Task: estimate the DFT-r2SCAN result for Sr2ScPd4Ga3 in P-4m2, No. 115.
Answer: nearest-neighbour bond length d(Pd–Ga) 2.53 Å, nearest-neighbour bond length d(Sc–Pd) 2.69 Å and nearest-neighbour bond length d(Sr–Ga) 3.31 Å

Q: What does DFT-r2SCAN give for CaNi2Zn2 in I4/mmm?
A: The Ca 3d projected DOS at the Fermi level (states/eV per Ca atom) is 0.27, the Ni 3d projected DOS at the Fermi level (states/eV per Ni atom) is 0.32 and the Zn 3d projected DOS at the Fermi level (states/eV per Zn atom) is 0.009.